Calculated properties

AlH3F* on Al-terminated RuAl(100) | optB88-vdW//rev-vdW-DF2 (remark: the same calculation in rev-vdW-DF2 missed its lab check) | formation energy, ΔE_form, using solid Al, HF gas and H2 gas as references -3.84 eV
W(110) with 0.9 Cl/nm² on the terrace, etch step *WOCl + *Cl → WOCl2(g) (the W is an adatom, and takes Cl from the terrace), 1.13 nm² cell | r2SCAN+rVV10 (remark: the open-shell product is less sure) | zero-point correction to the reaction energy to the separated products -0.04 eV
bare ruthenium(0001), reaction Ru(dmbd)(CO)3 → C9H9O3Ru* + H* (by C-H scission; Ru(dmbd)(CO)3 = tricarbonyl(2,3-dimethylbutadiene)ruthenium) at a full inhibitor layer of acetic acid (bound by AcOH → C2H3O2* + ½ H2; 7.6 per nm²), 1.57 nm² cell, gas at 10 Pa | transition-state theory on optB88-vdW//r2SCAN+rVV10 (remark: not checked against measurements; from a constrained structure, not a true saddle; the inhibitors move aside, over an unknown barrier; with estimated vibrations) | lg(k/s⁻¹) for the reaction starting from the adsorbed state, 250 °C -39.5
amorphous HfO2 with 6.7 OH/nm², reaction HfCl4 → HfCl3* + Cl* at a full inhibitor layer of butylphosphonic acid (bound by BuPO3H2 + OH* → PC4H10O3* + H2O; 3.3 per nm²), 1.19 nm² cell, gas at 10 Pa | transition-state theory on HSE06-D3(BJ)//r2SCAN+rVV10 (remark: not checked against measurements; a lower path may exist; from a constrained structure, not a true saddle; one patch of a glass that a learned potential made; the product can fall back, so it assumes a further step that takes 1 s; the top may be a constrained point on the way into the layer; with estimated vibrations) | log10 of the site-normalized net reaction rate in s⁻¹ at 150 °C, with competing channels neglected 0.4 | log10 of the site-normalized net reaction rate in s⁻¹ at 250 °C, with competing channels neglected -0.5 | log10 of the site-normalized net reaction rate in s⁻¹ at 350 °C, with competing channels neglected -2.5
SiMe3F adsorbed on Si0.5Ge0.5(100)-(2×1), with one H on each dimer atom, coverage 0.82 per nm², intact | rev-vdW-DF2//r2SCAN+rVV10 (remark: not checked against measurements; one random arrangement of the alloy) | adsorption energy (negative if bound) -0.33 eV
the gas-phase reaction CH3C(O)OH + Si(NH2)(OSiH3)3 → NH3 + Si(OSiH3)3(OC(O)(CH3)), second reactant: a molecular model of an amino group on oxide; surface modeled: silicon oxynitride | PBE0-D3(BJ)//ωB97X-D3(BJ) (remark: not checked against measurements) | ΔH_r(T = 298 K) -39.5 kJ/mol
amorphous In-Zn-O with In:Zn = 1:5, Zn atom (bonded to 4 O; 2.71 Å from the defect) at interstitial H (charge -1; as a hydroxyl; nearest metals Zn at 2.3 Å, Zn at 2.3 Å, Zn at 2.6 Å, Zn at 2.7 Å and Zn at 2.9 Å) | DFT-r2SCAN (remark: not checked against measurements; a learned potential made the glass; it may ionize in a larger cell; metals trap two of the electrons, and in HSE06 such forms are almost never as stable as charge +1; without the cell's charged background, about 0.2 eV higher per unit of positive charge; with the core hole its sign may differ) | initial-state Zn 1s binding energy relative to the average for zinc in the defect-free film -0.07 eV | initial-state ΔBE(Zn 1s) vs. the same atom without the defect -0.07 eV
Pca2₁ ZrO2, (001) film at +3% biaxial strain, uniform polarization reversal with the polar and spacer layers swapping roles | DFT-r2SCAN (remark: not checked against measurements) | barrier height for polarization switching 3.6 meV per formula unit | ferroelectric polarization P_s along c, half of the total reversal 2P_s 36.8 μC cm⁻²
a free-standing (001) film of 6 cation layers cut from tetragonal (P42/nmc) Hf0.5Zr0.5O2, indexed on a 3.6 × 3.6 × 5.2 Å cell, Hf and Zr in alternate planes, at -3% biaxial strain, bare | one-shot HSE06 on r2SCAN+rVV10 orbitals and geometries (remark: not checked against measurements) | surface energy per unit area (mean of both faces, relative to the equally strained crystal) 1.21 J/m2 | formation energy from unstrained monoclinic (P21/c) bulk 540.7 meV per cation | bulk energy difference ΔE (equally strained parent crystal minus unstrained monoclinic P21/c) 238.0 meV per cation
interstitial Ru in amorphous La2Si2O7, Fermi level at mid-gap | DFT-r2SCAN (remark: not checked against measurements; a learned potential made the glass) | equilibrium charge state 2 e
NH2NH(a) → NH2N(a) + H(a) on the Mo(111) facet | r2SCAN+rVV10//rev-vdW-DF2 (remark: not checked against measurements) | reaction energy at infinite separation of the adsorbed species -0.33 eV
bare amorphous InGaZnO4, surface Zn atom (bonded to 3 O, and to F of the adsorbate; 1.5 Å below the adsorbate-free surface's top heavy atom) beside intact adsorbed MoF6, coverage 0.86 per nm² | r2SCAN ΔSCF on r2SCAN+rVV10 geometries (remark: its lab check passed, but had no case like this; one small patch, and a learned potential made the glass; partly dissociated, with a bond stretched by over 18%; its calibration, in a metal, may not carry over; a bond of the surface opens) | Zn 2p3/2 BE (vs. E_vac of the adsorbate-free surface, one-point calibration to experiment) 1027.58 eV
α-quartz SiO2(10-10) with 7.6 vicinal silanols per nm², reaction O-H* + HfCl4 → O-HfCl3* + HCl (first ligand exchange), 1.31 nm² cell | r2SCAN+rVV10 | ΔZPE‡ (transition state minus adsorbed state) -0.10 eV | difference in zero-point energy between the transition state and the separated reactants -0.09 eV | ZPE shift of the initial-state adsorption energy (before reaction) 0.01 eV | zero-point energy correction to the reaction energy from the separated reactants to the separated products -0.13 eV
amorphous In-Ga-Zn-O (In:Ga:Zn = 5:1:6), Zn atom (bonded to 4 O at 1.93 to 2.02 Å), defect-free, quenched sample 2 | HSE06 on r2SCAN geometries (remark: such values missed their lab check; a learned potential made the glass) | ⁶⁷Zn NMR quadrupolar coupling parameter C_Q 18.8 MHz
4H-SiC (P63mc), interstitial N, net spin 1 μB at charge 0 and 0 μB at charge -1, in a metastable form at charge -1 | DFT-r2SCAN (remark: this method missed its lab check) | acceptor ionization energy (0/-1) 2.02 eV | E_CBM - E(0/-1) 0.58 eV
the aqueous cleavage of the Ge-Ge bond of Ge(GeH3)(OH)2-GeH3 (a cluster model of germanium) by two HF, 3 further explicit waters, etchant at 1 mol/L, its parts already together, associative path | ωB97M-V/SMD//B3LYP-D4 (remark: this method missed its lab check) | ΔG of the reactant complex vs. separated reactants (25 °C) 21.8 kJ/mol | ΔG_IM relative to the sum of the isolated reactants (adduct intermediate, T = 25 °C) 52.6 kJ/mol | G_rel of TS2 (Ge–Ge scission + 3 H transfers, 25 °C, zero at isolated reactants) 144.6 kJ/mol | ΔG of the product complex vs. separated reactants (25 °C) -5.7 kJ/mol